With DFT (r2SCAN), we obtain for BiCY3 (P4/mbm) an optical reflectivity R at 450 nm of 32 %, an optical reflectivity R at 550 nm of 32 %, an optical reflectivity R at 633 nm of 39 % and an optical reflectivity R at 650 nm of 42 %.

Calculations on ZrCu6Al6 (Immm) with DFT (r2SCAN) yield an optical reflectivity R at 450 nm of 53 %, an optical reflectivity R at 550 nm of 55 %, an optical reflectivity R at 633 nm of 56 % and an optical reflectivity R at 650 nm of 56 %.

With DFT (r2SCAN), we obtain for Ba2PdZn5 (Cmcm) an optical reflectivity R at 450 nm of 59 %, an optical reflectivity R at 550 nm of 66 %, an optical reflectivity R at 633 nm of 66 % and an optical reflectivity R at 650 nm of 66 %.

With DFT (r2SCAN), we obtain for Cu2Hf3Ni (Cmmm) an optical reflectivity R at 450 nm of 44 %, an optical reflectivity R at 550 nm of 48 %, an optical reflectivity R at 633 nm of 51 % and an optical reflectivity R at 650 nm of 52 %.

Calculations on Al2AuMg (Cmcm) with DFT (r2SCAN) yield an optical reflectivity R at 450 nm of 63 %, an optical reflectivity R at 550 nm of 61 %, an optical reflectivity R at 633 nm of 59 % and an optical reflectivity R at 650 nm of 58 %.

With DFT (r2SCAN), we obtain for ScRh8 (I4/mmm) an optical reflectivity R at 450 nm of 69 %, an optical reflectivity R at 550 nm of 71 %, an optical reflectivity R at 633 nm of 76 % and an optical reflectivity R at 650 nm of 76 %.

Calculations on Co3Ti2Y (P4/mmm) with DFT (r2SCAN) yield an optical reflectivity R at 450 nm of 54 %, an optical reflectivity R at 550 nm of 51 %, an optical reflectivity R at 633 nm of 50 % and an optical reflectivity R at 650 nm of 51 %.

With DFT (r2SCAN), we obtain for NiY (Cmcm) an optical reflectivity R at 450 nm of 56 %, an optical reflectivity R at 550 nm of 58 %, an optical reflectivity R at 633 nm of 61 % and an optical reflectivity R at 650 nm of 61 %.

With DFT (r2SCAN), we obtain for LaAgZnGe2 (I-4m2) an optical reflectivity R at 450 nm of 53 %, an optical reflectivity R at 550 nm of 50 %, an optical reflectivity R at 633 nm of 48 % and an optical reflectivity R at 650 nm of 49 %.

Calculations on Sr2PdIn8 (P4/mmm) with DFT (r2SCAN) yield an optical reflectivity R at 450 nm of 74 %, an optical reflectivity R at 550 nm of 78 %, an optical reflectivity R at 633 nm of 77 % and an optical reflectivity R at 650 nm of 77 %.

With DFT (r2SCAN), we obtain for BaZn13 (Fm-3c) an optical reflectivity R at 450 nm of 70 %, an optical reflectivity R at 550 nm of 67 %, an optical reflectivity R at 633 nm of 67 % and an optical reflectivity R at 650 nm of 68 %.

With DFT (r2SCAN), we obtain for HfTi8 (I4/mmm) an optical reflectivity R at 450 nm of 49 %, an optical reflectivity R at 550 nm of 49 %, an optical reflectivity R at 633 nm of 53 % and an optical reflectivity R at 650 nm of 54 %.

With r2SCAN+rVV10, we obtain for Bi2Eu2OSr2 (I4/mmm) an optical reflectivity R at 450 nm of 37 %, an optical reflectivity R at 550 nm of 32 %, an optical reflectivity R at 633 nm of 31 % and an optical reflectivity R at 650 nm of 30 %.

Calculations on Y4BiSbSe2 (P2/m) with r2SCAN+rVV10 yield an optical reflectivity R at 450 nm of 35 %, an optical reflectivity R at 550 nm of 28 %, an optical reflectivity R at 633 nm of 28 % and an optical reflectivity R at 650 nm of 28 %.

With DFT (r2SCAN), we obtain for AcGe2LiPd2 (P-3m1) an optical reflectivity R at 450 nm of 34 %, an optical reflectivity R at 550 nm of 57 %, an optical reflectivity R at 633 nm of 54 % and an optical reflectivity R at 650 nm of 55 %.

With DFT (r2SCAN), we obtain for AuCoNNi2 (P4/mmm) an optical reflectivity R at 450 nm of 38 %, an optical reflectivity R at 550 nm of 47 %, an optical reflectivity R at 633 nm of 49 % and an optical reflectivity R at 650 nm of 49 %.

Calculations on BaSrGe4 (Immm) with DFT (r2SCAN) yield an optical reflectivity R at 450 nm of 45 %, an optical reflectivity R at 550 nm of 36 %, an optical reflectivity R at 633 nm of 36 % and an optical reflectivity R at 650 nm of 36 %.

With DFT (r2SCAN), we obtain for IrSb5Zr10 (I422) an optical reflectivity R at 450 nm of 40 %, an optical reflectivity R at 550 nm of 45 %, an optical reflectivity R at 633 nm of 54 % and an optical reflectivity R at 650 nm of 55 %.

Calculations on Mg4Ir7P6 (Im-3m) with DFT (r2SCAN) yield an optical reflectivity R at 450 nm of 48 %, an optical reflectivity R at 550 nm of 50 %, an optical reflectivity R at 633 nm of 48 % and an optical reflectivity R at 650 nm of 47 %.

Calculations on GeMgRu (I4mm) with DFT (r2SCAN) yield an optical reflectivity R at 450 nm of 52 %, an optical reflectivity R at 550 nm of 49 %, an optical reflectivity R at 633 nm of 48 % and an optical reflectivity R at 650 nm of 49 %.

With DFT (r2SCAN), we obtain for Al2Ba (P6/mmm) an optical reflectivity R at 450 nm of 48 %, an optical reflectivity R at 550 nm of 37 %, an optical reflectivity R at 633 nm of 22 % and an optical reflectivity R at 650 nm of 21 %.

With DFT (r2SCAN), we obtain for Pt5Rh2Ti (Pbam) an optical reflectivity R at 450 nm of 72 %, an optical reflectivity R at 550 nm of 71 %, an optical reflectivity R at 633 nm of 72 % and an optical reflectivity R at 650 nm of 72 %.

Calculations on GeNbZr2 (P4/mmm) with DFT (r2SCAN) yield an optical reflectivity R at 450 nm of 55 %, an optical reflectivity R at 550 nm of 54 %, an optical reflectivity R at 633 nm of 54 % and an optical reflectivity R at 650 nm of 54 %.

With DFT (r2SCAN), we obtain for CuMnSb2 (P-3m1) an optical reflectivity R at 450 nm of 59 %, an optical reflectivity R at 550 nm of 68 %, an optical reflectivity R at 633 nm of 69 % and an optical reflectivity R at 650 nm of 69 %.